Compound; Case; Theory; Remark; Result
gas-phase reaction InCpCl2 → InCpCl + Cl; -; r2SCAN-D4//PBE0-D3(BJ); not checked against measurements; bond dissociation enthalpy, ΔH_298 352.1 kJ mol⁻¹
P on Ta's site in amorphous TaN; mean over sites; r2SCAN; "not checked against measurements; a learned potential made the glass; some hops don't start from their lowest state; sites were chosen for an easy hop of the host's atom"; hopping barrier to a neighbouring vacant Ta site 0.67 eV